Simulation summary

non-crystalline HfO₂ with 6.7 surface OH groups per square nanometer, reaction Hf(NMe2)4 → HfC8H24N4(H)* (in which the surface's O-H bond parts, with what it took from the surface in brackets; Hf(NMe2)4 = tetrakis(dimethylamido)hafnium) at a full inhibitor layer of phenylphosphonic acid (bound by PhPO3H2 + OH* → PC6H5O3* + H* + H2O; 3.3 per nm²), less one molecule per cell,, 1.19 nm² surface unit cell
functional: rev-vdW-DF2//r2SCAN+rVV10
remark: not checked against measurements; one patch of a glass that a learned potential made
energy change of reaction from isolated reactants to adsorbed products: -0.90 eV

non-crystalline SiO₂ with 4.1 surface OH groups per square nanometer, reaction O-H* + Ir(MeCp)(chd) → O-Ir(chd)* + MeCpH (Ir(MeCp)(chd) = (1,3-cyclohexadiene)(methylcyclopentadienyl)iridium) at a full inhibitor layer of (dimethylamino)trimethylsilane (bound by SiMe3(NMe2) + H* → SiC3H9* + C2H7N; 2.8 per nm²), in-plane cell area 1.45 nm², pressure of the gas 10 Pa
functional: transition-state theory on optB88-vdW//r2SCAN+rVV10
remark: not checked against measurements; from a constrained structure, not a true saddle; one patch of a glass that a learned potential made; the slab has a lower form; with estimated vibrations
Arrhenius activation energy of the surface reaction starting from the adsorbed state at 250 °C: 3.80 eV
base-10 logarithm of the unimolecular rate constant from the adsorbed state in s⁻¹ at 250 °C: -23.0
base-10 logarithm of the reactive sticking coefficient, 250 °C: -34.3

O-covered TiN(111) (1 ML O in the sites the next N layer would occupy), 1/3 of the O carrying H, reaction Ru(cymene)(chd) → Ru(cymene)* + chd (with further changes of bonds; Ru(cymene)(chd) = (1,3-cyclohexadiene)(p-cymene)ruthenium), 0.93 nm² surface unit cell
functional: r2SCAN+rVV10
remark: this method missed its lab check on barriers; crowded by its periodic images; other bonds change too
Ea from the adsorbed state: 1.99 eV
energy of the transition state with respect to the separated reactants: 0.63 eV

clean (0001) facet of Ru, reaction Ru(tmm)(CO)3 → C7H5O3Ru* + H* (by C-H scission; Ru(tmm)(CO)3 = tricarbonyl(trimethylenemethane)ruthenium) at a full inhibitor layer of (dimethylamino)dimethyl(octyl)silane (bound by SiMe2(nOct)(NMe2) → SiC12H28N* + ½ H2; 1.9 per nm²), 1.57 nm² surface unit cell
functional: optB88-vdW//r2SCAN+rVV10
remark: not checked against measurements; no path to this product was searched
energy change of reaction from isolated reactants to adsorbed products: -0.71 eV